{"formula": "rock-salt YSb", "xc": "DFT (PBE)", "remark": "doubtful", "N(E) within ~0.4 eV of E_F [states/eV per atom]": 0.157}
{"formula": "GaInPAs", "sg": "P1", "case": "Te_{As} center (site 3 of 3), 1-in-6 replacement", "xc": "DFT (PBEsol)", "cell length a [Å]": 4.148, "b lattice parameter [Å]": 6.758, "cell length c [Å]": 10.75, "doped-site bond distance d_avg, averaged over the 4 nearest neighbours [Å]": 2.776, "volumetric strain based on volume per atom [%]": 2.613}
{"formula": "MoTiS₂Se₂", "sg": "P3m1", "xc": "GFN1-xTB (tight binding)", "remark": "doubtful: it relaxed to a cell whose proportions differ from the given one's by over 8%", "N(E) within ~0.4 eV of E_F [states/eV per atom]": 0.557}
{"formula": "GaInSSe", "sg": "R3m", "case": "two-dimensional structure, thickness 1 layer", "xc": "PBEsol+D3(BJ)", "heat of formation [eV atom⁻¹]": -0.43}
{"formula": "calcite-type InBO₃", "sg": "R3̄c", "case": "Hᵢ⁰ center, supercell size: 40 atoms", "xc": "DFT (PBE)", "largest displacement of a host atom [Å]": 0.269}
{"formula": "ZnTe", "sg": "P63mc", "case": "neutral Te interstitial, 36-atom cell, Te-rich", "xc": "PET-OMAD-S (machine-learned potential)", "remark": "doubtful", "formation enthalpy [eV]": 2.33}
{"formula": "titanium niobium nitride (Ti₂NbN₃)", "sg": "I4/mmm", "case": "(110) slab, 8.6 Å thick", "xc": "DFT (PBE)", "remark": "doubtful: it includes the strain energy of another functional's geometry", "γ_surf [J m-2]": 1.10}
{"formula": "Pt₂Ga₃ intermetallic", "sg": "P3̄m1", "case": "(0001) slab, 10.4 Å thick", "xc": "PET-MAD-S 1.6 (machine-learned potential)", "γ_surf [J m-2]": 1.24}